Calculated properties

1. Ge$_2$BiSb$_3$Te$_8$ in Cm, no. 8: r2SCAN calculated band gap 0.17 eV
2. HfSiO$_4$ in P2$_1$/c, no. 14: PBE calculated band gap 3.08 eV; vs expt.: HfSiO4 (amorphous): band gap = 6.0 eV
3. monoclinic As$_2$Se$_3$ in P2$_1$/c, no. 14, two-dimensional (2D) nanosheet, 2-layer: PBE0@PBE calculated band gap 3.02 eV; vs expt.: bulk As2Se3 (P21/c): band gap = 2.1 eV (crystalline)
4. (11$\bar{2}$0) CaBe$_2$CS surface in P3m1, no. 156, thickness t = 6.9 Å: PBE calculated band gap 1.95 eV
5. LaCuOSe in P4/nmm, (100) surface, 4.0 Å film: PBEsol calculated band gap 1.13 eV; vs expt.: bulk LaCuOSe (tetragonal, P4/nmm): band gap = 2.82 eV (direct)
6. LiAlSi in P4/nmm, (001) surface, 6.6 Å film: rev-vdW-DF2 calculated band gap 0.00 eV
7. ordered Hf$_{0.25}$Zr$_{0.75}$ in P6$_3$/mmc, no. 194: PBEsol calculated band gap 0.00 eV
8. α-quartz-type BeF$_2$: LDA calculated band gap 8.26 eV
9. Ge$_3$CSi$_{16}$ in P1, no. 1: GFN1-xTB (tight binding) calculated band gap 0.32 eV
10. In3AlGa2N6 in P31m: LAK calculated band gap 1.42 eV
11. Pt2SSe3 in Cm, sheet, 1 layer: r2SCAN+rVV10 calculated band gap 1.63 eV
12. HfC in P6$_3$/mmc, no. 194: PBE calculated band gap 0.00 eV